Simulation summary

When the reaction Hf(NO3)4 → HfN4O12* (with its ring open) at a full inhibitor layer of acetic acid (bound by AcOH → C2H3O2* + ½ H2; 7.6 per nm²), less one molecule per cell, on Ru (0001), bare (1.57 nm² periodic slab, gas held at 10 Pa) is calculated with transition-state theory on optB88-vdW//r2SCAN+rVV10 (remark: not checked against measurements; from a constrained structure, not a true saddle; the top may be a constrained point on the way into the layer; with estimated vibrations), the log10 of the backward rate constant (s⁻¹) at 250 °C is -3.9 and the log10 of the reactive uptake coefficient at 250 °C is -2.3.

We ran r2SCAN+rVV10 on charge-compensated Mg-doped tetragonal HfO<sub>2</sub> (P42/nmc) with Mg on 3.12% of cation sites and vacancies on 1.56% of O sites (zero stress, one Hf<sub>31</sub>MgO<sub>63</sub> special quasirandom structure (SQS)) (remark: this method missed its lab check) and found that its energy difference from the polar Pca2_1 phase, E − E(Pca2_1) is 60.8 meV per formula unit.

We ran HSE06 on a Si atom (bonded to 4 O at 1.61 to 1.64 Å; 1.2 Å into the amorphous SiO2 from the SiO2/HfO2 interface nearest the channel's lower face) in a stack of La-doped HfO2/SiO2 on Si(001) (remark: one small model of the interface) and found that its silicon partial atomic charge (IAO scheme, ground state) is 1.79 e.

When P on Si's site in Si2N2O [Cmc21] (charge -2, spin 1/2, about C1 symmetry) is calculated with HSE06 (remark: this charge is never the stable one), the spin population summed over all N atoms is 0.21 electrons, the spin population summed over all O atoms is 0.09 electrons, the spin population summed over all P atoms is 0.66 electrons and the spin population summed over all Si atoms is 0.04 electrons.

When the reaction O-MoCl4* + AlHMe2 → O-MoHCl3* + AlMe2Cl (ligand swap with a co-reactant; following O-H* + MoCl5 → O-MoCl4* + HCl; the grafted Mo is bonded to one O of the surface) on α-cristobalite SiO<sub>2</sub>(101) with 4.9 Q3 silanols (single Si-OH) per nm² (surface cell area 1.63 nm²) is calculated with HSE06-D3(BJ)//r2SCAN+rVV10 with a CCSD(T) cluster correction (remark: not checked against measurements; a lower path may exist), the ΔE‡ (from the adsorbed state) is 0.07 eV, the TS energy vs. separated reactants is -1.76 eV, the reverse activation barrier measured from the adsorbed final state is 0.41 eV and the energetic span δE, max(E<sub>j</sub> − E<sub>i</sub>) with state j after state i, desorption included is 1.18 eV.

We ran LAK on r2SCAN geometries on a Ga atom (neighbours O at 1.88, 1.92, 2.00, 2.01 and 2.03 Å; nearest metal Ga at 2.85 Å; 4.36 Å from the defect) at an O vacancy holding two H (charge +1; as H2; the missing O was bonded to 3 Ga; nearest metals Ga at 1.7 Å, Ga at 2.6 Å, Ga at 2.8 Å, Ga at 2.9 Å and Ga at 3.4 Å) in amorphous Ga-Zn mixed oxide with a molar Ga-to-Zn ratio of 5:1 (remark: not checked against measurements; a learned potential made the glass; the isotropic part lacks core polarization; this form is never the stable one in HSE06) and found that its isotropic average Tr(A)/3 of the ⁶⁹Ga hyperfine tensor is 73.1 MHz, its principal value of A(⁶⁹Ga) with the smallest magnitude is 70.3 MHz, its intermediate-magnitude principal component of the gallium-69 hyperfine interaction is 70.4 MHz and its largest-magnitude principal component of the gallium-69 hyperfine interaction is 78.5 MHz.

When rs-MgO (16-f.u. supercell, 8 Mg replaced with Be) (one SQS realization, zero-stress geometry, s.g. P1) is calculated with DD-PBE0 on r2SCAN+rVV10 geometries (remark: not checked against measurements; the rock-salt cell is probably only metastable), the calculated band gap E<sub>g</sub> is 7.62 eV.

When the gas-phase dissociation MoCpCl → MoCl + Cp is calculated with ωB97M-V//ωB97X-D3(BJ) (remark: not checked against measurements), the bond dissociation energy at 0 K is 3.83 eV.

When an isolated neutral Si–Ga atom pair (lowest electronic state found, interaction energy divided by the bare nuclear Coulomb repulsion) is calculated with scalar-relativistic r2SCAN (remark: not checked against measurements), the screening function at an interatomic distance of 0.2 Å is 0.265, the screening function at an interatomic distance of 0.25 Å is 0.207, the screening function at an interatomic distance of 0.3 Å is 0.163, the screening function at an interatomic distance of 0.35 Å is 0.128, the screening function at an interatomic distance of 0.4 Å is 0.102 and the screening function at an interatomic distance of 0.45 Å is 0.0826.

We ran r²SCAN on SiGe:Bi (F-43m, [Bi] = 1.5×10²¹ cm⁻³, 6.25% of the Ge sublattice) (atomically ordered alloy, neutral dopants on a regular lattice, r2SCAN cell of the dopant-free crystal, SOC off) (remark: the same calculation in HSE06 missed its lab check; the Fermi level is uncertain; the sampled k-points may miss some valleys) and found that its E<sub>F</sub> − E<sub>VBM</sub> is 1.040 eV.

We ran r2SCAN-D4//ωB97X-D3(BJ) on the gas-phase dissociative electron attachment e⁻ + P(NMe2) → P + NMe2⁻ (remark: not checked against measurements) and found that its minimum energy thermochemically required for the reaction at 0 K is 2.27 eV.

When interstitial H in amorphous InGaZnO4 (cooled at 270 K/ps) (168-atom sample no. 6) is calculated with r2SCAN + transition-state theory (remark: a learned potential made the glass; the activation energy is too high, to judge by measurements), the activation energy of the defect's diffusivity at charge +1, 100 to 400 °C is 1.27 eV and the log₁₀(D₀ / cm² s⁻¹) for charge state +1, 100–400 °C is -2.0.

We ran HSE06 on r2SCAN geometries on InGaZnO<sub>4</sub> (space group R3m) doped with 3.1×10²¹ cm⁻³ Sb on 25% of the Zn sites (non-SOC calculation, crystal with distinct Ga and Zn layers, ordered array of charge-neutral dopants, local symmetry C<sub>s</sub>, undoped lattice constants from r2SCAN) (remark: not checked against measurements) and found that its host-core-aligned shift of the conduction band minimum (CBM) with doping is 0.627 eV, its spectral weight retained by the conduction band edge is 52 % and its Sb character of the CBM is 15 %.

We ran HSE06 on r2SCAN geometries on an O atom (neighbours Zn at 1.98 Å (which has 4 O), Zn at 2.01 Å (5 O), In at 2.13 Å (5 O), In at 2.24 Å (5 O); 2.95 Å from the defect) at an O vacancy (charge +1; the missing O was bonded to 4 In; nearest metals In at 2.2 Å, In at 2.3 Å, In at 2.4 Å, In at 2.5 Å and In at 3.2 Å) in amorphous 4:2:3 indium-gallium-zinc oxide (remark: a learned potential made the glass; it may ionize in a larger cell; this form is never the stable one in HSE06) and found that its s-orbital spin population in the atom's PAW sphere is 0.006 electrons and its p spin population ρ<sub>p</sub> inside the atom's PAW sphere is 0.034 electrons.

We ran r²SCAN on Ti substituting for Si at the (211) twin boundary in C11b WSi<sub>2</sub> (one Si atom replaced by solute per 0.85 nm² of GB, 1.2 Å from the boundary plane) (remark: not checked against measurements) and found that its bulk-to-segregation-site energy difference for the solute, substitutional in bulk WSi<sub>2</sub> as reference (negative = exothermic segregation) is -0.70 eV.

We ran optB88-vdW//r2SCAN+rVV10 on the reaction Hf(NMe2)4 → HfC8H24N4(H)* (in which the surface's O-H bond parts, with what it took from the surface in brackets; Hf(NMe2)4 = tetrakis(dimethylamido)hafnium) at a full inhibitor layer of benzenethiol (bound by PhSH + OH* → C6H5S* + H2O; 4.2 per nm²) on a-HfO<sub>2</sub> slab with 6.7 surface OH per nm² (1.19 nm² surface unit cell) (remark: not checked against measurements; a product has no bond to the surface, and might desorb; one patch of a glass that a learned potential made; other bonds change too) and found that its E(adsorbed products) − E(separated reactants) is -0.42 eV.